Q: What does HSE06 give for Ag on Ge's site in diamond-cubic Ge (Fd-3m) (at the measured lattice, charge -2, spin 1/2, about Cs symmetry, nucleus: Ge with 4 Ge at 2.43 to 2.46 Å, 6.17 Å from the atom with the most spin) (remark: probably depends on the cell's size; sensitive to the k-mesh; the isotropic part lacks core polarization)?
A: The ⁷³Ge hyperfine principal value A_1 (ordered by increasing magnitude) is -4.61 MHz, the intermediate-magnitude principal value of the ⁷³Ge hyperfine tensor is -4.61 MHz and the ⁷³Ge A-tensor eigenvalue of largest magnitude is -7.08 MHz.

Q: What does HSE06 give for Pd_Ge in rutile GeO₂ (charge -1, spin 1/2, about C2h symmetry, nucleus: Ge with 6 O at 1.87 to 1.92 Å, 3.42 Å from the atom with the most spin, mean of 2 alike) (remark: the isotropic part lacks core polarization)?
A: The ⁷³Ge hyperfine principal value A_1 (ordered by increasing magnitude) is -1.32 MHz, the intermediate-magnitude principal value of the ⁷³Ge hyperfine tensor is -1.37 MHz and the ⁷³Ge A-tensor eigenvalue of largest magnitude is -1.58 MHz.